Computed values

- hydroxylated m-HfO2(-111) with terminal and bridging OH coverages of 2.3 and 2.3 nm⁻², surface Hf atom (bonded to 6 O, and to Cl of the adsorbate; 1.9 Å below the adsorbate-free surface's top heavy atom; one of 2 alike) beside the adsorbed product of the step O-H* + Si2Cl6 → O-Si(SiCl3)Cl2* + HCl (SiCl3 = trichlorosilyl), coverage 0.76 per nm²: r2SCAN ΔSCF on r2SCAN+rVV10 geometries (remark: its lab check passed, but had no case like this; the product may have lower forms; less sure, as electrons probably drifted into a level that the hole pulls down; less sure for a transition metal in a compound) ΔBE(Hf 4f7/2) vs. the substrate peak 0.18 eV, final-state contribution to the Hf 4f7/2 core-level shift relative to the substrate peak 0.01 eV